Computed values

Compound & Space group & Case & Method & Remark & Result \\
\hline
HfSnS$_{2}$Te$_{2}$ & No. 6 & freestanding sheet, 2-layer & DFT (PBEsol) & doubtful & work function 5.45 eV \\
SnSiO4 & C2221 & - & MACE-MPA-0 (machine-learned potential) & - & E$_{form}$ -2.22 eV per atom \\
GdY$_{2}$N$_{3}$ & No. 164 & - & SevenNet-l3i5+D3(BJ) (machine-learned potential) & without LO-TO splitting & highest optical phonon frequency at Γ 544 cm⁻¹ \\
ordered InTe$_{0.5}$Se$_{0.5}$ & No. 160 & freestanding sheet, 1-layer & DFT (LDA) & doubtful & ionisation energy 5.45 eV \\
BaTiO$_{3}$ & No. 221 & Nb incorporated on the Ti sublattice, 1 out of 8 & DFT (LDA) & - & ΔE$_{sub}$ 0.72 eV \\
Ti$_{5}$Al$_{2}$C$_{3}$ & No. 166 & neutral C monovacancy (site 1 of 2), 40-atom supercell & DFT (PBEsol) & - & electronic density of states near the Fermi level (within about 0.4 eV) 0.413 states/eV per atom \\
Zr$_{4}$NbN$_{5}$ & No. 12 & O incorporated on the N sublattice (next to 6 Zr), 6.67% O substitution & DFT (r2SCAN) & doubtful: the cells may differ in a second way, such as a distortion that only some of them made, so their differences needn't come from the stated change & electronic density of states near the Fermi level (within about 0.4 eV) 0.311 states/eV per atom \\
ordered Mg$_{0.5}$Cd$_{0.5}$Te & No. 160 & - & DFT (r2SCAN) & - & cell volume per atom 34.5 Å³/atom \\
Na5Li3F8 & I4/mmm & - & SevenNet-0+D3(BJ) (machine-learned potential) & - & cell volume per atom 10.9 Å³/atom \\
PdNiBi$_{2}$(10-10) & No. 164 & film thickness 3.7 Å & DFT (PBE) & - & work function 4.58 eV \\
tetragonal SrTiO$_{3}$(100) & No. 140 & film thickness 10.9 Å & DFT (PBE) & doubtful: it includes the strain energy of another functional's geometry & surface energy σ 0.98 J/m^2 \\
W$_{3}$Mo$_{4}$ & No. 12 & - & DFT (r2SCAN) & - & electronic density of states near the Fermi level (within about 0.2 eV) 0.505 states/eV per atom \\
Ga$_{2}$Al$_{3}$NP$_{4}$ & No. 8 & Sn incorporated on the Ga sublattice (next to 4 P), 1 out of 6 & DFT (PBEsol) & - & lattice parameter a 12.33 Å; b 3.725 Å; c 9.157 Å; average distance from the impurity site to the 4 nearest atoms 2.477 Å; volume change per atom 1.470 % \\
rock-salt HfN & Fm-3m & (001) surface, 9.1 Å film & DFT (PBE) & - & surface energy σ 1.55 J/m^2 \\
NbWSSe$_{3}$ & No. 156 & - & PBE+D3(BJ) & - & electronic density of states near the Fermi level (within about 0.4 eV) 0.390 states/eV per atom \\
VBC & P-6m2 & (11-20) surface, 5.5 Å film & DFT (LDA) & - & mean nearest-neighbour distance 1.781 Å; distance between the top and bottom atomic planes of the slab 4.261 Å; shortest interatomic distance 1.537 Å \\